Q: What does r2SCAN+rVV10 give for AsTeSe(51-2) (space group C2/m) (As (out of AsTeSe) termination above TeSe (out of AsTeSe) and AsTeSe, from the bulk band edges)?
A: The CBM depth below vacuum is 4.3 eV.

Q: What does r2SCAN give for the (10-10) surface of Ho2O2S (space group P-3m1) (ending in half a plane of S over HoO, from the bulk band edges) (remark: 4f levels left out)?
A: The CBM depth below vacuum is 2.9 eV.

Task: estimate the HSE06 result for PtGeSeS2(001) (space group C2/m) (S termination above Ge, from the bulk band edges).
Answer: CBM depth below vacuum 4.5 eV

Task: estimate the r2SCAN result for the (001) face of barium rhodium silicide BaRh2Si9 (space group C2/c) (Si termination above 2 Si, from the bulk band edges).
Answer: CBM depth below vacuum 4.4 eV

Q: What does HSE06 give for the (11-20) surface of Al7S10 (space group R32) (ending in S over 2 S, from the bulk band edges)?
A: The CBM depth below vacuum is 3.0 eV.

Q: What does r2SCAN give for BST 50/50(100) (space group P4/mmm) (BaSrO2 termination above Ti2O4, from the bulk band edges)?
A: The CBM depth below vacuum is 1.1 eV.

Q: What does HSE06 give for heterosite iron(III) phosphate(110) (O termination above O, P, a half layer of O, Fe, a half layer of O, O, O and P, from the bulk band edges)?
A: The CBM depth below vacuum is 7.5 eV.

Task: estimate the HSE06 result for the (100) face of barium hafnium oxide Ba2HfO4 (space group I4/mmm) (Ba2HfO4 termination above Ba2HfO4, from the bulk band edges).
Answer: CBM depth below vacuum 0.0 eV

Task: estimate the HSE06 result for the (10-1) surface of Ca2ZrTiN4 (space group P2/m) (ending in N over CaZr, from the bulk band edges).
Answer: CBM depth below vacuum 2.3 eV

Q: What does r2SCAN give for β-tin(II) fluoride(101) (Sn termination above F, from the bulk band edges)?
A: The CBM depth below vacuum is 2.2 eV.

Q: What does r2SCAN+rVV10 give for the (10-1) surface of CsOH·3H2O (space group P21/c) (ending in H over CsH, from the bulk band edges)?
A: The CBM depth below vacuum is 0.7 eV.

Task: estimate the HSE06 result for the (001) surface of CaP7 (space group P21/c) (ending in CaP over 2 P, from the bulk band edges).
Answer: CBM depth below vacuum 3.4 eV

Task: estimate the HSE06 result for the (101) face of lanthanum platinum oxide La2PtO2 (space group I4/mmm) (La termination above O, from the bulk band edges).
Answer: CBM depth below vacuum 1.3 eV

Task: estimate the HSE06 result for the (111) face of cesium cadmium gold sulfide CsCdAuS2 (space group Cmme) (a half layer of Cs termination above a half layer of Au, a half layer of Cs and Cd, from the bulk band edges).
Answer: CBM depth below vacuum 1.7 eV

Task: estimate the HSE06 result for rhombohedral iron trifluoride(11-20) (space group R-3c) (2 F termination above F, from the bulk band edges).
Answer: CBM depth below vacuum 6.7 eV

Q: What does HSE06 give for Ruddlesden–Popper Sr3Ti2O7(101) (a half layer of Sr termination above O, Sr and O, from the bulk band edges)?
A: The CBM depth below vacuum is 1.5 eV.

Q: What does r2SCAN give for the (11-21) surface of LiEu4(CN2)3I3 (space group P63/mmc) (ending in N over C (out of LiC3) and N, from the bulk band edges)?
A: The CBM depth below vacuum is 2.4 eV.

Task: estimate the r2SCAN result for the (111) surface of CaTi2O5 (space group Pbam) (ending in Ca over 2 O, from the bulk band edges).
Answer: CBM depth below vacuum 3.5 eV

Q: What does HSE06 give for the (101) face of silver indium gallium sulfide Ag2InGaS4 (space group I-4) (S termination above In, from the bulk band edges)?
A: The CBM depth below vacuum is 4.7 eV.

Q: What does r2SCAN+rVV10 give for the (001) face of copper gallium aluminum telluride Cu2GaAlTe4 (space group I-42m) (a half layer of Cu termination above 2 Te, from the bulk band edges)?
A: The CBM depth below vacuum is 4.0 eV.

Task: estimate the HSE06 result for the (001) face of silver magnesium fluoride Ag3MgF6 (space group P21/c) (Ag termination above F, from the bulk band edges).
Answer: CBM depth below vacuum 5.6 eV

Task: estimate the HSE06 result for the (10-10) face of magnesium zinc tin fluoride MgZnSnF6 (space group P312) (a half layer of SnF2 termination above Zn, from the bulk band edges).
Answer: CBM depth below vacuum 1.8 eV

Task: estimate the HSE06 result for the (103) face of strontium lanthanum tantalum nitride SrLa2Ta2N6 (space group I4/mmm) (N termination above La and N, from the bulk band edges).
Answer: CBM depth below vacuum 2.6 eV

Task: estimate the HSE06 result for double perovskite Ba2NiMoO6(100) (NiMoO4 termination above O, from the bulk band edges).
Answer: CBM depth below vacuum 4.0 eV